monoclinic HfO2 [#14], N_i–Si_Hf complex, charge 0, spin 1/2, about C1 symmetry, nucleus: Hf with 7 O at 2.03 to 2.36 Å and 1 N at 2.77 Å, 2.77 Å from the atom with the most spin | PBEsol on HSE06 geometries (remark: this charge is never the stable one; the isotropic part lacks core polarization) | isotropic component of the ¹⁷⁷Hf hyperfine tensor 28.5 MHz | axial hyperfine constant b of hafnium-177 with A∥ = a + 2b 3.13 MHz
regular Al-O bond near the interface of Al2O3 on GaN(0001), 1.6 Å into the amorphous Al2O3 from interface 1, the Ga face, (0001), of GaN against Al2O3, total charge 0, reaction: Al-O + H2O → Al-OH + H-O | HISS (remark: one path at one site in one model; the bonds that change differ from those named; not checked against measurements) | reaction energy ΔEr (EFS − EIS) 0.49 eV
gas-phase reaction Co(EtCp)2 → Co + [CH3][CH2][C]1[CH][CH][CH]([CH]2[CH][CH][CH][C]2[CH2][CH3])[CH]1 | r2SCAN-D4//PBE0-D3(BJ) (remark: not checked against measurements; a ground state's spin is unsure) | ΔH_298K of reaction 482.4 kJ mol⁻¹
a-SiO2 (4.1 OH/nm²), reaction O-[C3H9Si]* + Zr(NMe2)4 → O-Zr(NMe2)3* + [C3H9Si]NMe2 (Zr(NMe2)4 = tetrakis(dimethylamido)zirconium) at a full inhibitor layer of (dimethylamino)trimethylsilane (bound by SiMe3(NMe2) + H* → SiC3H9* + C2H7N; 2.8 per nm²), less one molecule per cell,, 1.45 nm² cell, gas at 10 Pa | transition-state theory on HSE06-D3(BJ)//r2SCAN+rVV10 (remark: not checked against measurements; one patch of a glass that a learned potential made; the slab has a lower form; with estimated vibrations) | log10 of the site-normalised net rate (s⁻¹) at 150 °C, parallel reactions not considered -25.6 | log10 of the site-normalised net rate (s⁻¹) at 250 °C, parallel reactions not considered -21.7 | log10 of the site-normalised net rate (s⁻¹) at 350 °C, parallel reactions not considered -19.1
TiO2:Zr (rutile, 1 Zr_Ti in 8 f.u.), (110) film clamped to the lattice of SnO2, space group Cm, the ideal rutile cell's axes a ≤ b, single domain at 0 K and fixed strain | r2SCAN+rVV10 with PBEsol's Born charges and ε∞ (remark: this method missed its lab check; functionals give different space groups; for one orientation of the dopants; the cell is polar, so this may be a frozen ferroelectric's response; undoped rutile TiO2 comes out much too soft) | smallest principal value of the zero-frequency dielectric tensor 57.3 | intermediate principal value of the static permittivity tensor 107 | largest principal static dielectric constant 154
atomic H adsorbed on Si0.5Ge0.5(100)-(2×1), with one H on each dimer atom, coverage 0.82 per nm² | RPBE-D3//r2SCAN+rVV10 (remark: not checked against measurements; one random arrangement of the alloy; a bond of the surface opens) | adsorption energy (negative if bound) -1.52 eV | adsorption energy per half H2 molecule consumed, free H2 as reference 0.77 eV
aqueous cleavage of the Ge-O bond of GeH2(GeH3)-OH (a cluster model of germanium) by F⁻, 3 further explicit waters, etchant at 1 mol/L, associative path | B3LYP-D4/C-PCM (remark: this method missed its lab check; rough, as its top isn't a saddle) | Gibbs free energy increase at 25 °C between the two points that define the ωB97M-V barrier 79.6 kJ mol⁻¹
loss of one O atom from adsorbed CH2CHCHCH2O to the Rh(211) surface, leaving CH2CHCHCH2* and O* | RPBE//rev-vdW-DF2 | reaction barrier measured from the adsorbed reactant 0.77 eV
a-Si3N4 with an areal density of 4.3 per nm² for NH2 and 4.3 per nm² for NH, reaction N-H* + Ru(EtCp)2 → N-Ru(EtCp)* + EtCpH (Ru(EtCp)2 = bis(ethylcyclopentadienyl)ruthenium) at a full inhibitor layer of HCOOH (bound by HCOOH + NH2* → CHO2* + NH3; 4.3 per nm²), 1.16 nm² cell, gas at 10 Pa | transition-state theory on HSE06-D3(BJ)//r2SCAN+rVV10 (remark: not checked against measurements; its edge-sharing tetrahedra may be unusually reactive; one patch of a glass that a learned potential made; the slab has a lower form; with estimated vibrations) | log10 of the site-normalised net rate (s⁻¹) at 150 °C, parallel reactions not considered -25.6 | log10 of the site-normalised net rate (s⁻¹) at 250 °C, parallel reactions not considered -21.0 | log10 of the site-normalised net rate (s⁻¹) at 350 °C, parallel reactions not considered -17.9
amorphous InGaZnO4 with a low mass density of 5.53 g cm⁻³, In atom (bonded to 5 O at 2.11 to 2.18 Å), defect-free, quenched sample 8 | HSE06 on r2SCAN geometries (remark: such values missed their lab check, which had only other elements; a learned potential made the glass) | quadrupole coupling constant C_Q of ¹¹⁵In 258 MHz
TiN(001)/m-HfO2(010)/TiN(001) stack with 3.7 extra O atoms per nm², model's 24 Ti atoms bonded to five N and one O in the electrode in a stack | PBEsol on r2SCAN geometries (remark: atoms' shifts narrowly missed their lab check; one small model of the interface) | mean initial-state Ti 2p BE shift vs. the mean BE inside the electrode 0.67 eV | Ti 2p ΔBE (initial state, min) vs. the electrode-interior average 0.53 eV | highest Ti 2p binding energy shift without final-state screening, with zero at the mean line in the electrode interior 0.87 eV
solution-phase oxidation by HO2⁻ of the Si–Si linkage in Si(SiH3)2(OH)–SiH3 (a cluster mimicking silicon, with water as solvent), 1 further explicit water, etchant at 1 mol/L, multistep oxidation | ωB97M-V/C-PCM//B3LYP-D4 (remark: this method missed its lab check; the change with temperature is unreliable; with so few waters the separated reactants lie too high, so the etchant seems too reactive) | log₁₀(k_TST/s⁻¹) per bond (80 °C, [etchant] = 1 M) 9.6
the reaction CoH(PF3)4* → Co(PF3)4* + H* on Co/Si-terminated CoSi(100) | harmonic transition-state theory on rev-vdW-DF2 (remark: this method missed its lab check on barriers; no saddle was found on the path) | log10 of the forward rate coefficient in s⁻¹ at 200 °C 10.2 | log10 of the forward rate coefficient in s⁻¹ at 300 °C 10.8 | log10 of the forward rate coefficient in s⁻¹ at 400 °C 11.2 | log10(k_rev/s⁻¹) at 300 °C, per site at unit coverages 10.5 | log10 of the reactive sticking coefficient at 300 °C -0.7
the second transition state in the aqueous cleavage of the Ge-Ge bond of Ge(GeH3)2F-GeH3 (a cluster model of germanium) by F⁻, 3 further explicit waters, etchant at 1 mol/L, associative path; at this point: Ge-O forms and Ge-Ge breaks | B3LYP-D4/C-PCM (remark: the vibrations don't confirm a saddle) | internuclear distance of the scissile Ge–Ge bond to the leaving group 3.412 angstrom | magnitude of the imaginary frequency ν‡ 20 cm⁻¹ | forming Ge–O bond distance 2.830 angstrom | angle of the bond being formed to the leaving-group bond 104 °
Ga–N bond cleavage in GaCl2(H2O)-NH2 (a cluster model of GaN) by H3PO4 in aqueous solution, 3 further explicit waters, etchant at 1 mol/L, a path on which the metal first binds the new group | ωB97M-V/C-PCM//B3LYP-D4 (remark: this method missed its lab check; in ωB97M-V/SMD it lies below a neighboring minimum, so is no barrier from that side; includes the metal's uptake of water; the metal may hold too few waters) | G(TS1) − G(separated reactants) for Ga–O formation at 25 °C 9.1 kJ mol⁻¹
the reaction Ti(CH3CH(CH3)O)4* → Ti(CH3CH(CH3)O)3(CH3C(CH3)O)* + H* on N/Ti-terminated TiN(100) | harmonic transition-state theory on rev-vdW-DF2 (remark: this method missed its lab check on barriers; the barrier may be too low, as DFT didn't follow the whole path) | log10 of the forward rate coefficient in s⁻¹ at 200 °C -4.9 | log10 of the forward rate coefficient in s⁻¹ at 300 °C -1.8 | log10 of the forward rate coefficient in s⁻¹ at 400 °C 0.4 | log10(k_rev/s⁻¹) at 300 °C, per site at unit coverages 9.4 | log10 of the reactive sticking coefficient at 300 °C 0.0
amorphous In-Zn-O with In:Zn = 2:1, In atom (bonded to 6 O; 2.66 Å from the defect) at interstitial H (charge +1; as a hydroxyl; nearest metals In at 2.4 Å, In at 2.7 Å, In at 2.8 Å, In at 2.9 Å and In at 3.3 Å) | HSE06 on r2SCAN geometries (remark: such values missed their lab check, which had only other elements; a learned potential made the glass; the sign means little, as η is near 1) | quadrupole coupling constant C_Q of ¹¹⁵In 199 MHz
second transition state in the aqueous cleavage of the Si-O bond of Si(OH)2-O in the ring Si(OH)2O(SiH2O)3 (a cluster model of SiO2) by water (helped by H3PO4), 3 further explicit waters, etchant at 1 mol/L, associative path; at this point: H transfer | B3LYP-D4/C-PCM | Si-O bond distance (bond to the leaving group) 1.888 angstrom | magnitude of the imaginary frequency ν‡ 583 cm⁻¹
Lu6Ni2Ga [Immm], r2SCAN structure, axes a < b < c | r2SCAN + SOC + Boltzmann transport with a constant mean free path (remark: not checked against measurements) | Δρ⊥/ρ0 (orbital, averaged over three axes, Bλ = 100 T·nm) 3.7 % | Δρ⊥/ρ0 (orbital, averaged over three axes, Bλ = 1000 T·nm) 97 % | longitudinal orbital MR (three-axis average, field × mean free path = 100 T nm) 1.7 % | longitudinal orbital MR (three-axis average, field × mean free path = 1000 T nm) 32 %
gas-phase dissociative electron attachment e⁻ + FeCpH(CO) → FeCp(CO) + H⁻ | PBE0-D3(BJ)//ωB97X-D3(BJ) (remark: not checked against measurements) | thermochemical threshold Eth(0 K) 1.51 eV
[CrF4(H2O)2]⁻(aq), octahedral, quartet | ωB97M-V/SMD//B3LYP-D4 with 12 explicit outer waters | sum of IAO charges on the outer-shell water molecules -0.10 e
C [Fd-3m], vacancy of C, charge +1, spin 1/2, about C2v symmetry, nucleus: C with 3 C at 1.49 Å, 2.72 Å from the atom with the most spin, mean of 2 alike | r2SCAN on HSE06 geometries (remark: in a test radical the isotropic part was over 25% off the all-electron value) | isotropic ¹³C hyperfine coupling constant -39.1 MHz | dipolar part of the ¹³C hyperfine interaction, (A∥ − A_iso)/2 -14.2 MHz
α-Al2O3, point defect Ru_i, charge -2, atom: O with 4 Al at 1.80 to 2.33 Å, 1 Ru at 2.03 Å and 2 O at 2.20 to 2.28 Å, part of the defect | r2SCAN ΔSCF (remark: such values missed their lab check) | O 1s core-level shift (CLS) referenced to the ideal bulk crystal -2.47 eV | O 1s initial-state CLS vs. defect-free bulk -2.06 eV | core-hole screening component of the oxygen 1s XPS chemical shift vs. the defect-free crystal -0.41 eV
supported Ni_5 cluster on a single layer of MoS2, lowest form found, unreacted with the surface | rev-vdW-DF2 (remark: the same calculation in r2SCAN+rVV10 missed its lab check) | island binding energy per atom with respect to well-separated adatoms (> 0 if bound) 0.12 eV | energy to remove one atom from the cluster as an isolated adatom 0.21 eV | formation energy per atom with respect to bulk metal 1.33 eV | E_frag (3 + 2 atoms, fragments adsorbed) 0.27 eV
bare Ru(0001), HfCl4 adsorbed on a full inhibitor layer of butylamine (bound by BuNH2 → C4H10N* + ½ H2; 2.5 per nm²), less one molecule per cell,, 1.57 nm² cell, gas at 10 Pa | transition-state theory on r2SCAN+rVV10 (remark: not checked against measurements; with estimated vibrations) | log10(equilibrium coverage) of the molecularly adsorbed species at 250 °C, as a fraction of sites and with reactions neglected 0.0
4H-SiC(0001), with one H on each top Si atom, reaction Si-H* + MoOCl4 → Si-Cl* + MoHOCl3, 0.98 nm² cell, gas at 10 Pa | transition-state theory on rev-vdW-DF2//r2SCAN+rVV10 (remark: this method missed its lab check on sticking probabilities; an electron probably moves on adsorption; on the hexagonally stacked one of this polytype's two terraces; with estimated vibrations) | log10 of the site-normalised net rate (s⁻¹) at 150 °C, parallel reactions not considered -17.7 | log10 of the site-normalised net rate (s⁻¹) at 250 °C, parallel reactions not considered -14.4 | log10 of the site-normalised net rate (s⁻¹) at 350 °C, parallel reactions not considered -12.1 | log10 of the site-normalised net rate (s⁻¹) at 450 °C, parallel reactions not considered -10.5
gaseous YCl2(NEtMe), name: dichloro(ethylmethylamido)yttrium | r2SCAN-D4//ωB97X-D3(BJ) (remark: not checked against measurements) | vertical ionization energy 8.24 eV | adiabatic ionization energy (rearranged cation) 7.49 eV | VEA 0.98 eV | adiabatic electron affinity (EA_a) 1.08 eV | VDE (anion) 1.23 eV
aqueous cleavage of the Ge-O bond of Ge(GeH3)3-OGeH3 (a cluster model of germanium's native oxide) by water, 3 further explicit waters, in pure water, direct path with no adduct | LC-ωPBE-D3(BJ)/SMD//B3LYP-D4 (remark: this method missed its lab check) | Gibbs free energy barrier at 25 °C (largest rise from the reactants or any preceding minimum) 99.7 kJ mol⁻¹ | log10 of the Eyring rate constant per bond (s⁻¹) in pure water at 25 °C -4.7
gaseous Ru(C6H6)(C4H6), name: (benzene)(butadiene)ruthenium | binary-encounter-Bethe (BEB) theory on Hartree-Fock orbitals with an ωB97M-V threshold (remark: not checked against measurements; Hartree-Fock's electronic state may differ from DFT's) | total electron-impact ionization cross section at 50 eV 27.0 Å² | total electron-impact ionization cross section at 70 eV 28.5 Å² | total electron-impact ionization cross section at 100 eV 27.7 Å² | total electron-impact ionization cross section at 200 eV 22.1 Å² | total electron-impact ionization cross section at 500 eV 13.0 Å² | total electron-impact ionization cross section at 1000 eV 7.88 Å²
MoN [Pnma], Ni migration by the interstitial mechanism, axes b < c < a | r2SCAN | Bader charge on Ni at the saddle point 0.00 e | local magnetic moment on Ni in the transition state 0.0 Bohr magnetons | V_rel (saddle point) 17.5 Å^3 | minimum Ni-N distance at the transition state 1.68 angstrom | minimum Ni-Mo distance at the transition state 2.15 angstrom
Te at the Σ5 symmetric tilt grain boundary on the (210) plane with [001] tilt axis in fcc Ag, one solute atom per 0.75 nm² | PBEsol (remark: the same calculation in r2SCAN missed its lab check) | E_seg at the most favorable segregation site, relative to a substitutional site in bulk Ag (negative if bound) -0.65 eV
tetragonal (P42/nmc) HfO2 with Lu on 6.25% of the cation sites and Nb on 6.25% of the cation sites, stress-free, one quasi-random Hf28Lu2Nb2O64 cell | r2SCAN+rVV10 (remark: the tetragonal cell is distorted, and is tetragonal only on average) | mean Bader charge on Lu atoms 2.24 e | mean Bader charge on Hf atoms 2.74 e | mean Bader charge on Nb atoms 2.84 e | mean Bader charge on O atoms -1.36 e